Computed values

Au2GeSn (R-3m) by r²SCAN → mean Bader charge on gold atoms -0.64 e, mean Bader charge on tin atoms 0.80 e, mean Bader charge on germanium atoms 0.48 e
HNdO5S (P21/c) by r²SCAN → mean Bader charge on neodymium atoms 2.36 e, mean Bader charge on hydrogen atoms 0.59 e, mean Bader charge on sulfur atoms 4.11 e, mean Bader charge on oxygen atoms -1.41 e
AsLaPdRhSn (P4/nmm) by r²SCAN → mean Bader charge on lanthanum atoms 1.61 e, mean Bader charge on rhodium atoms -0.61 e, mean Bader charge on palladium atoms -0.76 e, mean Bader charge on tin atoms 0.13 e, mean Bader charge on arsenic atoms -0.37 e
Cl6NaRuTl (C2) by r2SCAN+rVV10 → mean Bader charge on sodium atoms 0.89 e, mean Bader charge on thallium atoms 0.81 e, mean Bader charge on ruthenium atoms 1.43 e, mean Bader charge on chlorine atoms -0.52 e
Br7Cu2Fr3 (I4/mmm) by r2SCAN+rVV10 → mean Bader charge on francium atoms 0.84 e, mean Bader charge on copper atoms 0.79 e, mean Bader charge on bromine atoms -0.59 e
CuPdS2 (Pmna) by r²SCAN → mean Bader charge on copper atoms 0.66 e, mean Bader charge on palladium atoms 0.36 e, mean Bader charge on sulfur atoms -0.51 e
Ba2CuO6U (I4/mmm) by r2SCAN+U → mean Bader charge on barium atoms 1.61 e, mean Bader charge on copper atoms 1.23 e, mean Bader charge on uranium atoms 2.87 e, mean Bader charge on oxygen atoms -1.22 e
Au2Cu2PdZn2 (C2/m) by r²SCAN → mean Bader charge on palladium atoms -0.44 e, mean Bader charge on copper atoms 0.21 e, mean Bader charge on gold atoms -0.43 e, mean Bader charge on zinc atoms 0.44 e